Computed values

Within r²SCAN, TiV₂N₃ (titanium vanadium nitride) (Immm) is found to have a shear modulus of elasticity of 184 GPa and a Young's modulus of 450 GPa.

LiMnPd2 (Fm-3m) was studied in r²SCAN, where its shear modulus of elasticity equals 47 GPa and its Young's modulus equals 124 GPa.